HSEsol predicts that Pb<sub>4</sub>Se<sub>5</sub>Sn [I4/mmm] (ε<sub>biax</sub> = +0.8% in the (001) plane) has a theoretical E<sub>gap</sub> of 0.32 eV.
LDA gives Fe4SnGe7 [Amm2] (-2% biaxial strain in the (100) plane) a net magnetic moment μ of 0.38 μ_B/atom.
MS2 gives C<sub>2</sub>CsLuO<sub>6</sub> [C2/c] an effective mass of electrons of 1.07 mₑ.
SevenNet-l3i5 (machine-learned potential) gives CoGeNiSi [Pmn2<sub>1</sub>] a bulk modulus of 166 GPa.
GGA-PBEsol predicts that InGaP2 [P-4m2] (on the lattice of InGaAs2) has a c<sub>33</sub> of 79.78 GPa, a c<sub>44</sub> of 44.12 GPa, a ν<sub>H</sub> of 0.163, a longitudinal wave speed c<sub>L</sub> in a polycrystal of 4.730 km s⁻¹, an isotropic aggregate V<sub>S</sub> of 3.002 km s⁻¹ and a Debye temperature (elastic) of 334.4 K.
LDA predicts that In2SSe2 [P-3m1] (+2% biaxial strain in the (0001) plane) has a mean atomic volume of 24.3 A^3/atom.
SevenNet-0 (machine-learned potential) gives AlAs<sub>2</sub>Ga<sub>3</sub>Sb<sub>2</sub> [Cm] an E<sub>f</sub> of -0.26 eV atom⁻¹.
GGA-PBE predicts that lithium monoarsenide [P6<sub>3</sub>/mmc] (remark: doubtful) has a DOS near E<sub>F</sub> (about ±0.2 eV) of 0.395 states/eV per atom.
rev-vdW-DF2 predicts that SnO [P4/nmm] (on the lattice of PbO) has a G<sub>H</sub> of 16.76 GPa, a Young's modulus (Voigt–Reuss–Hill average) of 37.85 GPa, a c<sub>11</sub> of 54.97 GPa, a c<sub>12</sub> of 46.00 GPa and a c<sub>13</sub> of 1.32 GPa.
PET-OMAD-S (machine-learned potential) gives a two-dimensional (2D) nanosheet of molybdenum disulfide (remark: without LO-TO splitting) a highest phonon wavenumber at q = 0 (without LO–TO splitting) of 461 1/cm.
LAK gives O<sub>8</sub>VWZr<sub>2</sub> [Cmmm] (ε<sub>biax</sub> = -1.5% in the (001) plane) a DOS near E<sub>F</sub> (about ±0.4 eV) of 0.243 states/eV per atom, a degree of spin polarisation around E<sub>F</sub> of 87.77 % and a maximum spin magnetic moment on a single atom of 2.288 μ_B.
PBE+D3(BJ) predicts that Bi<sub>4</sub>S<sub>3</sub>Te<sub>3</sub> [R3m] (under uniaxial strain of +2% in the [1-100] direction) has a strain energy E<sub>s</sub> of 2.151 meV atom⁻¹ and a σ (uniaxial, tension positive) of 1.203 GPa.
GGA-PBE predicts that Ga<sub>3</sub>Mg<sub>2</sub>O<sub>8</sub>Sc [Cm] (ε<sub>biax</sub> = +0.75% in the (001) plane) has a strain energy E<sub>s</sub> of 0.736 meV atom⁻¹ and a mean biaxial stress (tension positive) of 1.491 GPa.
r²SCAN predicts that B<sub>2</sub>NP [P-4m2] has an E<sub>f</sub> of -0.33 eV atom⁻¹.
r2SCAN+rVV10 gives Co2Pt3Si10 [I4/mmm] a DOS near E<sub>F</sub> (about ±0.4 eV) of 0.173 states/eV per atom.
PBE+U gives BrClH<sub>4</sub>MgO<sub>2</sub> [Cm] (remark: doubtful) a hole effective mass (harmonic mean over directions) of 1.583 mₑ.
GGA-PBEsol predicts that Lu<sub>3</sub>P<sub>4</sub>Zr [Pm-3m] has a mean atomic volume of 19.4 A^3/atom.
r²SCAN gives Fe<sub>5</sub>Sc [P6/mmm] a theoretical E<sub>gap</sub> of 0.00 eV.
PET-OMAD-S+D3(BJ) (machine-learned potential) gives MoSSe [P-6m2] (ε<sub>biax</sub> = +1.2% in the (0001) plane) a mean atomic volume of 17.7 A^3/atom.
GGA-PBE gives B<sub>4</sub>CrFeSc<sub>2</sub> [Pmmn] an E<sub>f</sub> of -0.39 eV atom⁻¹.
optB88-vdW predicts that TiSO5 [Pnma] (at 6 GPa) has a theoretical lowest direct bandgap of 2.246 eV.
PET-OMAD-S (machine-learned potential) gives C<sub>2</sub>GeSi [R3m] a minimum optical phonon frequency ω<sub>min</sub> at the Γ point (imaginary modes negative) of 189.2 1/cm.
rev-vdW-DF2 gives mercuric bromide [P4<sub>2</sub>/nmc] a ρ of 5.987 g/cm3, an average distance from each atom to its closest neighbor of 2.668 Å, a cell length a of 4.184 Å, a length of lattice vector c of 11.42 Å and an average nearest-neighbor distance at the 2-coordinate Br site of 2.668 Å. Measurements on HgBr2 (rhombic, Cmc21) find a density of 6.109 g/cm³ (298 K).
GGA-PBEsol gives pyrite-type platinum diphosphide a minimum optical phonon frequency ω<sub>min</sub> at the Γ point (imaginary modes negative) of 126.3 1/cm.